First-principles data

| compound | space group | system | functional | remark | result |
|---|---|---|---|---|---|
| strontium magnesium fluoride (SrMgF4) | Cmc2_1 | Li(Mg) center | r2SCAN with HSE06 band edges | further charges may be stable | number of singly occupied orbitals in the 0 charge state 1; number of singly occupied orbitals in the -1 charge state 0.00 |
| Cu4 P10 Sn1 | R3m | Ge(P) center, site 9b at 0.17 0.83 0.33 | r2SCAN with HSE06 band edges | - | number of singly occupied orbitals in the 0 charge state 1; number of singly occupied orbitals in the -1 charge state 0.00 |
| ordered Cd0.125Zn0.875Se | F-43m | V(Cd) center | r2SCAN with HSE06 band edges | further charges may be stable | number of singly occupied orbitals in the +2 charge state 0.00; number of singly occupied orbitals in the -1 charge state 1; number of singly occupied orbitals in the -2 charge state 0.00 |
| Sr5Ga6O14 | P21/c | interstitial O | r2SCAN with HSE06 band edges | - | number of singly occupied orbitals in the +1 charge state 1; number of singly occupied orbitals in the 0 charge state 0.00; number of singly occupied orbitals in the -2 charge state 0.00 |
| greenockite (cadmium sulfide) | - | Co(Cd) center | r2SCAN+rVV10 with HSE06 band edges | - | number of singly occupied orbitals in the +1 charge state 4; number of singly occupied orbitals in the 0 charge state 3 |
| titanite-type CaGe2O5 | C2/c | Al(Ge) center, site 4a at 0 0 0 | r2SCAN with HSE06 band edges | further charges may be stable | number of singly occupied orbitals in the 0 charge state 1; number of singly occupied orbitals in the -1 charge state 0.00 |
| ordered W0.5Mo0.5Se2 | Cmm2 | Eu(W) center | r2SCAN+rVV10 with HSE06 band edges | - | number of singly occupied orbitals in the 0 charge state 5; number of singly occupied orbitals in the -1 charge state 6; number of singly occupied orbitals in the -2 charge state 7; number of singly occupied orbitals in the -3 charge state 8 |
| Bi12 O20 Sn1 | I23 | N(O) center, site 8c at 0.39 0.39 0.39 | r2SCAN with HSE06 band edges | further charges may be stable | number of singly occupied orbitals in the +3 charge state 2; number of singly occupied orbitals in the -1 charge state 0.00 |